{"formula": "24R-carborundum", "case": "+3% biaxial strain in the (0001) plane, other dimensions held", "xc": "MEAM (force field)", "strain energy Es [meV per atom]": 32.35, "average in-plane stress (tensile positive) [GPa]": 15.70}
{"formula": "ZrSi2O6", "sg": "#21", "case": "+1.5% biaxial strain in the (001) plane", "xc": "rigid-ion Morse (force field)", "strain energy Es [meV per atom]": 2.062, "average in-plane stress (tensile positive) [GPa]": 1.248}
{"formula": "Pt2Cu3", "sg": "#166", "case": "-1% biaxial strain in the (11-20) plane", "xc": "MEAM (force field)", "strain energy Es [meV per atom]": 2.174, "average in-plane stress (tensile positive) [GPa]": -2.596}
{"formula": "lanthanum lutetium oxide", "sg": "#156", "case": "+1% biaxial strain in the (0001) plane", "xc": "MACE-MPA-0+D3(BJ) (machine-learned potential)", "strain energy Es [meV per atom]": 2.155, "average in-plane stress (tensile positive) [GPa]": 2.380}
{"formula": "YCI", "case": "two-dimensional crystal, +2.25% uniaxial strain along a shortest lattice vector", "xc": "PET-OMat-S (machine-learned potential)", "strain energy Es [meV per atom]": 3.331, "2D uniaxial stress σ (positive in tension) [N/m]": 1.972}
{"formula": "SnGe2Te3", "sg": "#8", "case": "-2% biaxial strain in the (100) plane", "xc": "PET-OMat-S (machine-learned potential)", "strain energy Es [meV per atom]": 7.159, "average in-plane stress (tensile positive) [GPa]": -1.956}
{"formula": "Ge3Si5", "sg": "#25", "case": "+4.5% biaxial strain in the (001) plane, other dimensions held", "xc": "PBEsol", "strain energy Es [meV per atom]": 47.41, "average in-plane stress (tensile positive) [GPa]": 7.265}
{"formula": "In2PSb", "sg": "#156", "case": "-3.6% biaxial strain in the (10-10) plane", "xc": "SevenNet-0 (machine-learned potential)", "strain energy Es [meV per atom]": 14.00, "average in-plane stress (tensile positive) [GPa]": -2.036}
{"formula": "hexagonal lutetium sesquioxide", "case": "+1.5% biaxial strain in the (0001) plane", "xc": "PBE+D3", "strain energy Es [meV per atom]": 5.204, "average in-plane stress (tensile positive) [GPa]": 4.087}
{"formula": "Ti2CSi", "sg": "Pmm2", "case": "+0.8% biaxial strain in the (001) plane", "xc": "MACE-MPA-0 (machine-learned potential)", "strain energy Es [meV per atom]": 1.112, "average in-plane stress (tensile positive) [GPa]": 1.636}
{"formula": "Pb2TeSeO6", "sg": "#6", "case": "-1% uniaxial strain along [010]", "xc": "SevenNet-l3i5 (machine-learned potential)", "strain energy Es [meV per atom]": 0.242, "uniaxial stress (tension positive) [GPa]": -0.444}
{"formula": "potassium metaniobate", "sg": "#221", "case": "+1.2% uniaxial strain along [111]", "xc": "PET-MAD-S 1.6 (machine-learned potential)", "strain energy Es [meV per atom]": 1.236, "uniaxial stress (tension positive) [GPa]": 2.597}
{"formula": "Sc2TaVO8", "sg": "I-4", "case": "-1.5% biaxial strain in the (001) plane", "xc": "PET-MAD-S 1.6 (machine-learned potential)", "strain energy Es [meV per atom]": 6.112, "average in-plane stress (tensile positive) [GPa]": -6.234}
{"formula": "GeSi2", "sg": "#12", "case": "+3.6% uniaxial strain along [100]", "xc": "TPSS", "strain energy Es [meV per atom]": 13.39, "uniaxial stress (tension positive) [GPa]": 5.543}
{"formula": "TaNbV3Mn", "sg": "R3m", "case": "+1% biaxial strain in the (0001) plane", "xc": "PET-MAD-S 1.6 (machine-learned potential)", "strain energy Es [meV per atom]": 2.759, "average in-plane stress (tensile positive) [GPa]": 3.101}
{"formula": "δ-titanium(II) hydride", "sg": "#225", "case": "-2.25% biaxial strain in the (110) plane, other dimensions held", "xc": "PET-OMat-S (machine-learned potential)", "strain energy Es [meV per atom]": 5.569, "average in-plane stress (tensile positive) [GPa]": -6.115}
{"formula": "alpha-germanium(II) telluride", "case": "-1.5% biaxial strain in the (0001) plane", "xc": "WC", "strain energy Es [meV per atom]": 3.625, "average in-plane stress (tensile positive) [GPa]": -1.423}
{"formula": "GeSi2O6", "sg": "#21", "case": "+1.2% biaxial strain in the (001) plane", "xc": "CHGNet 0.3.0 (machine-learned potential)", "strain energy Es [meV per atom]": 1.312, "average in-plane stress (tensile positive) [GPa]": 1.170}
{"formula": "HfTiN", "sg": "#65", "case": "-2% biaxial strain in the (010) plane", "xc": "PET-OMat-S (machine-learned potential)", "strain energy Es [meV per atom]": 14.13, "average in-plane stress (tensile positive) [GPa]": -8.339}
{"formula": "Pb2TiSnO6", "sg": "#25", "case": "-1% biaxial strain in the (001) plane", "xc": "SevenNet-0 (machine-learned potential)", "strain energy Es [meV per atom]": 0.831, "average in-plane stress (tensile positive) [GPa]": -0.280}
{"formula": "2H-indium monoarsenide", "case": "+2% uniaxial strain along [1-100]", "xc": "GFN1-xTB (tight binding)", "strain energy Es [meV per atom]": 1.557, "uniaxial stress (tension positive) [GPa]": 0.890}
{"formula": "In2AlP2As", "sg": "P3m1", "case": "+3% biaxial strain in the (0001) plane", "xc": "SevenNet-0 (machine-learned potential)", "strain energy Es [meV per atom]": 15.71, "average in-plane stress (tensile positive) [GPa]": 3.213}
{"formula": "Ru4GeSi3", "sg": "#146", "case": "+2.4% uniaxial strain along [0001], other dimensions held", "xc": "PBEsol", "strain energy Es [meV per atom]": 8.838, "uniaxial stress (tension positive) [GPa]": 8.862}
{"formula": "Hg2ZnTe3", "sg": "#44", "case": "-2.25% uniaxial strain along [100]", "xc": "PBE", "strain energy Es [meV per atom]": 2.349, "uniaxial stress (tension positive) [GPa]": -0.962}
{"formula": "germanium(II) sulfide", "case": "two-dimensional crystal, +0.75% uniaxial strain along a shortest lattice vector", "xc": "SevenNet-0 (machine-learned potential)", "strain energy Es [meV per atom]": 0.092, "2D uniaxial stress σ (positive in tension) [N/m]": 0.098}
{"formula": "PtNiAl2", "sg": "#4", "case": "+0.8% biaxial strain in the (010) plane", "xc": "SCAN", "strain energy Es [meV per atom]": 1.814, "average in-plane stress (tensile positive) [GPa]": 2.754}
{"formula": "GeSSe", "case": "two-dimensional crystal, +3% biaxial strain in its plane", "xc": "PBE+D3(BJ)", "strain energy Es [meV per atom]": 19.38, "average in-plane stress σ2D (+ tensile, − compressive) [N/m]": 2.741}
{"formula": "GaAlBi2", "sg": "#115", "case": "+4.5% shear strain between [100] and [001]", "xc": "r²SCAN", "strain energy Es [meV per atom]": 6.349, "shear stress σs [GPa]": 1.421}
{"formula": "2H delafossite copper(I) gallium oxide", "case": "-1.5% biaxial strain in the (0001) plane", "xc": "PBE", "strain energy Es [meV per atom]": 4.686, "average in-plane stress (tensile positive) [GPa]": -4.187}
{"formula": "TaNbAs2P2", "sg": "Cm", "case": "+3% uniaxial strain along [001], other dimensions held", "xc": "SevenNet-0 (machine-learned potential)", "strain energy Es [meV per atom]": 9.235, "uniaxial stress (tension positive) [GPa]": 5.566}
{"formula": "β-gallium monoselenide", "sg": "#194", "case": "+2.4% biaxial strain in the (0001) plane, other dimensions held", "xc": "PBE+D3(BJ)", "strain energy Es [meV per atom]": 8.964, "average in-plane stress (tensile positive) [GPa]": 2.480}
{"formula": "Ba3GeO5", "sg": "#140", "case": "+1.5% biaxial strain in the (001) plane", "xc": "rigid-ion Morse (force field)", "strain energy Es [meV per atom]": 2.028, "average in-plane stress (tensile positive) [GPa]": 1.202}